DFT results

PbSn2GeS4 (Pmc21) by HSE06 -> calculated smallest direct gap 1.90 eV
Na5As2H (P4mm) by HSE06 -> calculated smallest direct gap 0.97 eV
orthorhombic Cl2Ge (Pnma) by HSE06 -> calculated smallest direct gap 3.97 eV
triclinic AgCr2Li3O8 (P-1) by HSE06 -> calculated smallest direct gap 2.62 eV
RbTlO (C2/m) by r²SCAN+rVV10 -> calculated smallest direct gap 2.03 eV
hexagonal BaBiK (P63/mmc) by HSE06 -> calculated smallest direct gap 0.30 eV, calculated density 5.21 g/cm³
monoclinic Na2O4W (C2/c) by HSE06 -> calculated smallest direct gap 5.50 eV
monoclinic Br3La2N (C2/c) by HSE06 -> calculated smallest direct gap 4.33 eV